Q: What does r2SCAN give for CuAsTe(100) (Pbcn)?
A: The surface energy is 0.32 J/m2.

Q: What does r2SCAN give for Y5Ir3(10-12) (P6_3/mcm)?
A: The surface energy is 1.01 J/m2.

Task: estimate the r2SCAN result for SrTi(BO3)2(10-14) (R-3).
Answer: surface energy 0.72 J/m2

Task: estimate the r2SCAN+rVV10 result for Ho(TeO3)Cl(100) (Pnma).
Answer: surface energy 0.82 J/m2

Q: What does r2SCAN give for MgSb2O6(201) (P4_2/mnm)?
A: The surface energy is 1.57 J/m2.

Task: estimate the r2SCAN result for half-Heusler ZrPtPb(100) (remark: may be polar).
Answer: surface energy 1.83 J/m2

Task: estimate the r2SCAN result for Ag2PbP2O7(01-1) (P-1).
Answer: surface energy 0.32 J/m2

Q: What does r2SCAN+rVV10 give for defect chalcopyrite CdGa2Te4(110) (remark: may be polar)?
A: The surface energy is 0.54 J/m2.